Computed values

According to MACE-MPA-0 (machine-learned potential), SrNiAs2 (Cmcm, orthorhombic) has a lowest optical phonon at the zone centre (negative if imaginary) of 58.17 cm⁻¹. At the SevenNet-l3i5 (machine-learned potential) level, Mn2FeNi (I-4m2, tetragonal) (remark: doubtful: it relaxed to a cell whose proportions differ from the given one's by over 8%) shows a lowest optical phonon at the zone centre (negative if imaginary) of 143.9 cm⁻¹. At the PET-OMAD-S (machine-learned potential) level, ScZrSnC (P-6m2, hexagonal) shows a lowest optical phonon at the zone centre (negative if imaginary) of 55.82 cm⁻¹. At the PBEsol+D3 level, AsSeCl (C2/m, monoclinic) shows a lowest optical phonon at the zone centre (negative if imaginary) of 69.61 cm⁻¹. According to GGA-PBEsol, RbAlPH (P63mc, hexagonal) has a lowest optical phonon at the zone centre (negative if imaginary) of 62.76 cm⁻¹. According to PET-OMat-S (machine-learned potential), PtCu2Al (C2/m, monoclinic) has a lowest optical phonon at the zone centre (negative if imaginary) of 43.02 cm⁻¹. At the PET-OMat-S (machine-learned potential) level, BeZnS2 (Cm, monoclinic) shows a lowest optical phonon at the zone centre (negative if imaginary) of 82.57 cm⁻¹. At the GGA-PBEsol level, Rh4PtGa5 (P4/mmm, tetragonal) shows a lowest optical phonon at the zone centre (negative if imaginary) of 33.68 cm⁻¹. According to MACE-MPA-0 (machine-learned potential), Ga5P4As (I-4m2) has a lowest optical phonon at the zone centre (negative if imaginary) of 67.04 cm⁻¹. According to PET-OMat-S (machine-learned potential), In5N3P2 (R3m, rhombohedral) has a lowest optical phonon at the zone centre (negative if imaginary) of 36.20 cm⁻¹. According to GGA-PBEsol, LaAu2Ag2 (I4/mmm) has a lowest optical phonon at the zone centre (negative if imaginary) of 67.12 cm⁻¹. According to PET-OMat-S+D3(BJ) (machine-learned potential), BaCuAs (I41md, tetragonal) has a lowest optical phonon at the zone centre (negative if imaginary) of 76.45 cm⁻¹.